| compound | case | functional | remark | result |
|---|---|---|---|---|
| an O vacancy holding one H in amorphous In-W-Zn oxide (In:W:Zn = 3:1:2) | mean over sites, Fermi level at the conduction band minimum, against ½O2 and ½H2 | HISS | a learned potential made the glass; not checked against measurements; single trapped electrons weren't searched, and may be lower in hybrids | E^f (q = +1) 3.97 eV |
| TiCp2(NH) adsorbed on N/Ti-terminated TiN(100) | - | r2SCAN+rVV10//rev-vdW-DF2 | the same calculation in rev-vdW-DF2 missed its lab check | formation energy ΔE<sub>f</sub> with respect to solid titanium and gaseous CH<sub>4</sub>, NH<sub>3</sub> and H<sub>2</sub> 9.14 eV |
| interstitial H near the interface of Al2O3 on cation-terminated In0.5Ga0.5As(001) | 5.1 Å into the amorphous Al2O3 from interface 1, the upper cation-terminated (001) face of In0.5Ga0.5As against Al2O3, bonded to 1 O at charge +1, bonded to 2 Al at charge -1, Fermi level at the VBM of In0.5Ga0.5As, against H2 molecules | HSE06 hybrid DFT | one site in one model; includes a wider rearrangement of the stack; not checked against measurements | defect formation energy E<sub>f</sub> for q = +1 -1.76 eV |
| COH adsorbed on Al/Cu-terminated θ-CuAl<sub>2</sub>(101) | - | rev-vdW-DF2 | this method missed its lab check | formation energy referenced to gas-phase CH<sub>4</sub>, H<sub>2</sub>O and H<sub>2</sub> 2.52 eV |
| hydrogen interstitial (H_i) in the vicinity of the SiO<sub>2</sub>–4H-SiC(11-20) interface | 6.8 Å into the 4H-SiC from interface 1, bonded to 1 C + 1 Si at charge +1, bonded to 4 Si at charge -1, Fermi level at the VBM of 4H-SiC, against H2 molecules | HSE06 hybrid DFT | one site in one model; not checked against measurements | defect formation energy E<sub>f</sub> for q = +1 0.59 eV; defect formation energy E<sub>f</sub> for q = 0 2.99 eV |
| N-for-O substitution in amorphous Ga-Zn oxide with 1 Ga to every 2 Zn | on a threefold O site with Ga (1.86, 1.88 Å) and Zn (1.96 Å) neighbors in the defect-free host, Fermi energy at the conduction band edge, with respect to ½N<sub>2</sub> and ½O<sub>2</sub> | HISS | a learned potential made the glass; not checked against measurements, and a related check on crystals missed; one site in one model | E^f (q = +1) 6.68 eV; E^f (q = -1) 3.05 eV |
| O adatom on Ir(211) with 1.6 MeCp per nm² preadsorbed | simulation cell of 1.82 nm² in the surface plane | rev-vdW-DF2 | this method missed its lab check on clean surfaces | ΔE<sub>f</sub> [H<sub>2</sub>O(g)/H<sub>2</sub>(g) reference] -0.22 eV |
| interstitial F in amorphous Ga2O3 | at a site where it rests at charge -1 as a fluoride ion, with F bonded to Ga at 1.89 Å, Ga at 1.97 Å, Fermi level at the conduction band minimum, against ½F2 | HSE06 (relaxed in HSE06) | a learned potential made the glass; not checked against measurements; one site in one model | E^f (q = -1) -4.02 eV |
| H interstitial near the amorphous HfO<sub>2</sub>/amorphous In<sub>2</sub>O<sub>3</sub> interface | z = 0.9 Å into a-In<sub>2</sub>O<sub>3</sub> (z = 0 at interface 1), nearest bonded atoms 1 O at q = +1 and 1 In at q = -1, ε<sub>F</sub> = ε<sub>VBM</sub> of a-In<sub>2</sub>O<sub>3</sub>, μ set by molecular H<sub>2</sub> | HSE06 hybrid DFT | one site in one model; not checked against measurements | defect formation energy E<sub>f</sub> for q = +1 -3.50 eV |
| interstitial H near the interface of pseudomorphic Al0.5Ga0.5N on GaN(0001) | 2.7 Å into the GaN from interface 1, the Ga face, (0001), of GaN against Al0.5Ga0.5N, bonded to 1 N at charge +1, bonded to 3 Ga at charge -1, Fermi level at the VBM of GaN, against H2 molecules | HSE06 hybrid DFT | one site in one model; not checked against measurements | defect formation energy E<sub>f</sub> for q = 0 3.02 eV; defect formation energy E<sub>f</sub> for q = -1 5.04 eV |
| CHCNH adsorbed on Al/Cu-terminated η2-CuAl(001) (axes b < c < a) | - | rev-vdW-DF2 | this method missed its lab check | formation energy referenced to gas-phase CH<sub>4</sub>, NH<sub>3</sub> and H<sub>2</sub> 2.78 eV |
| O interstitial near the amorphous HfO<sub>2</sub>/monolayer MoS<sub>2</sub> interface | 0.4 Å into the monolayer MoS2 from interface 1, bonded to 3 Hf at charge +1, bonded to 3 Hf at charge -2, Fermi level at the VBM of monolayer MoS2, against O2 molecules | r2SCAN+rVV10 | one site in one model; includes a wider rearrangement of the stack; the defect moves or rebonds away from this site; not converged with the cell's size; not checked against measurements | defect formation energy E<sub>f</sub> for q = 0 -0.79 eV |
| SiH3SiH2 adsorbed on Si-terminated Mo3Si(110) precovered with 4.4 Cl per nm² | 1.35 nm² cell | optB88-vdW//rev-vdW-DF2 | the same calculation in rev-vdW-DF2 missed its lab check on clean surfaces; the layer rearranges into a higher form than its reference, and a lower one may exist; an adsorbate has partly split; an adsorbed state may be short-lived | ΔE<sub>f</sub> [SiH<sub>4</sub>(g)/H<sub>2</sub>(g) reference] -1.81 eV; change in E<sub>ads</sub> with respect to the pristine surface (positive = less strongly bound) -0.15 eV |
| Ru(C<sub>6</sub>H<sub>6</sub>) adsorbed on Ru/Si-terminated CsCl-type RuSi(110) precovered with 14.4 Si per nm² | simulation cell of 0.97 nm² in the surface plane | r2SCAN+rVV10//rev-vdW-DF2 | the same calculation in rev-vdW-DF2 missed its lab check on clean surfaces; the surface itself rearranges | energy of formation from Ru(s), CH<sub>4</sub>(g) and H<sub>2</sub>(g) 6.06 eV; change in E<sub>ads</sub> with respect to the pristine surface (positive = less strongly bound) -0.38 eV |
| vacant O site near the interface of orthorhombic-phase HfO<sub>2</sub>(100) on amorphous SiO<sub>2</sub> | 0.4 Å into the orthorhombic HfO2 from interface 2, at a site bonded to 2 Hf, Fermi level at the VBM of orthorhombic HfO2, against O2 molecules | r2SCAN meta-GGA | one site in one model; not checked against measurements | defect formation energy E<sub>f</sub> for q = +2 -0.96 eV; defect formation energy E<sub>f</sub> for q = +1 2.89 eV; defect formation energy E<sub>f</sub> for q = 0 6.72 eV; defect formation energy E<sub>f</sub> for q = -1 11.27 eV; defect formation energy E<sub>f</sub> for q = -2 15.63 eV |
| EtCp adsorbed on Al-terminated NiAl(100) | - | rev-vdW-DF2 | this method missed its lab check | ΔE<sub>f</sub> [CH<sub>4</sub>(g)/H<sub>2</sub>(g) reference] 4.68 eV |
| O_i in a-In-Ga-Zn-O (In:Ga:Zn = 1:4:1) | site that relaxes to a peroxide ion in charge state 0, with one O bonded to Ga at 1.94 Å and In at 2.22 Å and the second O to two Ga at 1.93 and 2.27 Å, E<sub>F</sub> = E<sub>CBM</sub>, μ referenced to ½O<sub>2</sub> | HSE06 hybrid DFT | a learned potential made the glass; not checked against measurements, and a related check on crystals missed; one site in one model | E^f (q = 0) 1.27 eV; E^f (q = -2) -2.10 eV |
| HCO adsorbed on N(CH<sub>3</sub>)<sub>2</sub>-precovered Mo(110) with 4.5 N(CH<sub>3</sub>)<sub>2</sub> per nm² | simulation cell of 1.12 nm² in the surface plane | optB88-vdW//rev-vdW-DF2 | the same calculation in rev-vdW-DF2 missed its lab check on clean surfaces | formation energy referenced to gas-phase CH<sub>4</sub>, H<sub>2</sub>O and H<sub>2</sub> 0.63 eV; change in E<sub>ads</sub> with respect to the pristine surface (positive = less strongly bound) 0.48 eV |
| near-interface interstitial H atom in the Si<sub>3</sub>N<sub>4</sub>-on-GaN(1-100) stack | 0.8 Å into the amorphous Si3N4 from interface 2, bonded to 1 N at charge +1, bonded to 1 Ga + 1 Si at charge -1, Fermi level at the VBM of GaN, against H2 molecules | r2SCAN meta-GGA | one site in one model; not checked against measurements | defect formation energy E<sub>f</sub> for q = +1 -2.05 eV; defect formation energy E<sub>f</sub> for q = 0 2.28 eV; defect formation energy E<sub>f</sub> for q = -1 3.50 eV |
| CH<sub>2</sub>OH adsorbed on Rh(211) with an Cl precoverage of 5.6 nm⁻² | simulation cell of 1.07 nm² in the surface plane | r2SCAN+rVV10//rev-vdW-DF2 | the same calculation in rev-vdW-DF2 missed its lab check on clean surfaces; the slab's lower magnetic state isn't used | formation energy referenced to gas-phase CH<sub>4</sub>, H<sub>2</sub>O and H<sub>2</sub> 1.02 eV; change in E<sub>ads</sub> with respect to the pristine surface (positive = less strongly bound) 0.49 eV |
| near-interface interstitial O atom in the Al<sub>2</sub>O<sub>3</sub>-on-GaN(0001) stack | 0.2 Å into the amorphous Al2O3 from interface 2, the N face, (000-1), of GaN against Al2O3, bonded to 3 Al at charge 0, bonded to 4 Al at charge -2, Fermi level at the VBM of GaN, against O2 molecules | HISS | one site in one model; its depth differs with its charge; not checked against measurements | defect formation energy E<sub>f</sub> for q = -2 4.51 eV |
| SiHCl<sub>2</sub> on silicon-terminated tetragonal MoSi<sub>2</sub>(112) with a pre-existing (CH<sub>3</sub>)<sub>3</sub>CN coverage of 2.4 per nm² | simulation cell of 1.65 nm² in the surface plane | rev-vdW-DF2 | this method missed its lab check on clean surfaces; the layer rearranges into a higher form than its reference, and a lower one may exist | formation energy referenced to gas-phase HCl, SiH<sub>4</sub> and H<sub>2</sub> -2.10 eV |
| HfHCp adsorbed on Hf/N-terminated HfN(100) | - | r2SCAN+rVV10//rev-vdW-DF2 | the same calculation in rev-vdW-DF2 missed its lab check | energy of formation from Hf(s), CH<sub>4</sub>(g) and H<sub>2</sub>(g) 4.32 eV |
| Al(C2H5)Cp adsorbed on Al/Ru-terminated RuAl(110) | - | optB88-vdW//rev-vdW-DF2 | the same calculation in rev-vdW-DF2 missed its lab check; an adsorbate's ring lies on the surface, and has nearly left its metal; some starts fell apart, so it may be short-lived | energy of formation from Al(s), CH<sub>4</sub>(g) and H<sub>2</sub>(g) 4.35 eV |
| Cl on O's site in amorphous In-Ga-Zn oxide (In:Ga:Zn = 2:3:1) | at an O site originally bonded to Ga at 1.88 Å, Ga at 2.02 Å, Zn at 2.12 Å, In at 2.22 Å, Fermi level at the conduction band minimum, against ½Cl2 and ½O2 | r2SCAN meta-GGA | a learned potential made the glass; not checked against measurements; one site in one model; includes a lasting rearrangement of the glass | E^f (q = +1) 2.08 eV |
| an interstitial O2 molecule in amorphous In-Zn oxide (In:Zn = 1:2) | at a site beside a void where it rests at charge 0 as a triplet O2 molecule, with O bonded to Zn at 2.25 Å, Zn at 2.41 Å, and O bonded to no metal, Fermi level at the conduction band minimum, against O2 gas | HISS | a learned potential made the glass; not checked against measurements, and a related check on crystals missed; without dispersion; one site in one model; includes a lasting rearrangement of the glass | E^f (q = -1) 0.24 eV |
| atomic Ru adsorbed on Ru(10-15) precovered with 13.3 O per nm² | 1.35 nm² cell | r2SCAN+rVV10//rev-vdW-DF2 | the same calculation in rev-vdW-DF2 missed its lab check on clean surfaces; the layer rearranges into a higher form than its reference, and a lower one may exist; the search may have missed a lower arrangement of the layer | E<sub>f</sub> vs. bulk Ru 0.79 eV; change in E<sub>ads</sub> with respect to the pristine surface (positive = less strongly bound) 0.37 eV |
| F-for-O substitution in amorphous In-Zn oxide with 2 In to every 1 Zn | mean across 3 sites, defect anion's nearest neighbours 2 In and 2 Zn, Fermi level at E<sub>c</sub>, referred to ½F<sub>2</sub> and ½O<sub>2</sub> | HSE06 hybrid DFT | a learned potential made the glass; not checked against measurements; some sites trap no further electrons | E^f (q = +1) -1.53 eV |
| near-interface interstitial O atom in the Al<sub>2</sub>O<sub>3</sub>-on-Al<sub>0.25</sub>Ga<sub>0.75</sub>N(0001) stack | 5.4 Å into the Al0.25Ga0.75N from interface 2, the N face, (000-1), of Al0.25Ga0.75N against Al2O3, bonded to 2 Al + 2 Ga at charge +2, bonded to 2 Al + 1 N at charge 0, Fermi level at the VBM of Al0.25Ga0.75N, against O2 molecules | HISS | one site in one model; not checked against measurements | defect formation energy E<sub>f</sub> for q = 0 0.82 eV |
| CHCHCH adsorbed on Si-terminated Mo5Si3(110) | - | optB88-vdW//rev-vdW-DF2 | the same calculation in rev-vdW-DF2 missed its lab check | ΔE<sub>f</sub> [CH<sub>4</sub>(g)/H<sub>2</sub>(g) reference] 2.90 eV |
| atomic Al adsorbed on Al/Ir-terminated IrAl(110) precovered with 3.9 Al per nm² | simulation cell of 1.02 nm² in the surface plane | rev-vdW-DF2 | this method missed its lab check on clean surfaces | E<sub>f</sub> vs. bulk Al -0.22 eV; change in E<sub>ads</sub> with respect to the pristine surface (positive = less strongly bound) 0.66 eV |
| interstitial Si near the interface of HfO2/SiO2 on Si(001) | 1.3 Å into the amorphous HfO2 from interface 2, the first interface of SiO2 with HfO2, bonded to 1 Hf + 3 O at charge +2, bonded to 3 O + 1 Si at charge 0, Fermi level at the VBM of Si, against Si | HSE06 hybrid DFT | one site in one model; includes a wider rearrangement of the stack; its depth differs with its charge; not checked against measurements | defect formation energy E<sub>f</sub> for q = +2 0.56 eV; defect formation energy E<sub>f</sub> for q = +1 1.55 eV |